DFT results

half-Heusler TiPtGe [F-43m] by GW (G₀W₀@PBE) => calculated electronic band gap 1.23 eV
AlBW [Cmcm, No. 63] by r2SCAN+rVV10 => calculated electronic band gap 0.00 eV
CsAuTe [Pmma] by hybrid DFT (HSE06) => calculated electronic band gap 1.81 eV
ordered Ge0.5Sn0.25Si0.25O2 [P1, No. 1], superlattice with a 2 + 2 repeat by DFT (PBE) => calculated electronic band gap 3.01 eV
Mg3SSe2 [I-4m2, No. 119] by DFT (PBEsol) => calculated electronic band gap 2.66 eV
A-type Lu2O3 by mBJ => calculated electronic band gap 6.29 eV [experiment: Lu2O3 (cubic, Ia-3): band gap 5.8 eV]
VWSi2C4 [P3m1], 1 + 1 superlattice by DFT-LDA => calculated electronic band gap 0.00 eV
SeTeZr, two-dimensional structure, two monolayers in the same orientation, tellurium above selenium by PBE+D3(BJ) (remark: doubtful: the gap is so narrow that the bands may be crossed or inverted) => calculated electronic band gap 0.08 eV